At the hybrid DFT (HSE06) level, BeTeO₄ (I4̄) shows a calculated width of the largest electronic gap close to E_F of 4.643 eV and a calculated occupied-unoccupied gap of 4.643 eV.

According to PET-MAD-S 1.6 (machine-learned potential), Na₄ZrCO₆ (C2) has an average volume per atom of 14.1 Å³/atom.

According to vdW-DF, orthorhombic silicon disulfide (Ibam) has a calculated width of the largest electronic gap close to E_F of 2.644 eV and a calculated occupied-unoccupied gap of 2.644 eV.

According to DFT-PBEsol, calcium nitride chloride (R3̄m) has an average volume per atom of 18.5 Å³/atom.

At the DFT (r2SCAN) level, the (010) facet of IrNiSi₂ (Pmc2₁) (t_film = 6.0 Å) shows a work function Φ of 4.82 eV.

At the hybrid DFT (HSE06) level, the (112̄0) facet of Cd₂ZnTe₃ (P3m1) (t_film = 9.0 Å) shows an E_vac − E_VBM of 5.76 eV.

At the DFT-PBE level, the (010) surface of Ti6CN5 (C2/m) (13.6 Å film) shows an avg. NN distance r_NN of 2.070 Å, a geometric slab thickness excluding atomic radii of 11.97 Å and a shortest nearest-neighbor distance of 1.991 Å.

According to DFT (r2SCAN), the (110) surface of LaSO (Cmce) (8.0 Å film) has a calculated E_g (direct) of 2.416 eV.

According to PET-MAD-S 1.6 (machine-learned potential), MgCd2TeS2 (Cc) has a ΔH_f of -0.97 eV per atom.

At the DFT (r2SCAN) level, a nanosheet of HfTaPtSe₆ shows a work function Φ of 4.58 eV.

According to WC, CuAu-ordered AlGaN₂ (P4̄m2) has an average volume per atom of 11.2 Å³/atom.

At the PET-MAD-S 1.6 (machine-learned potential) level, In₂CTe (R3m) shows a lowest zone-centre optic mode frequency (negative when imaginary) of 60.82 cm^-1.

At the DFT-PBEsol level, cubic niobium nitride (remark: doubtful) shows a D(E) averaged from about 0.4 eV below to about 0.4 eV above E_F of 0.525 states/eV per atom.

At the DFT (LDA) level, a nanosheet of Al₂TeSe (R3m) (2 monolayers) shows a cleavage energy E_cl of 0.15 J m⁻².

According to GFN1-xTB (tight binding), a sheet of ZrS2 (remark: doubtful) has a reciprocal of the direction-averaged inverse hole effective mass of 1.366 m0.

At the PW91 level, the (100) facet of LaAu₂Si₂ (I4/mmm) (t_film = 6.6 Å) (remark: doubtful: it includes the strain energy of another functional's geometry) shows a surface energy per unit area of 1.06 J m⁻².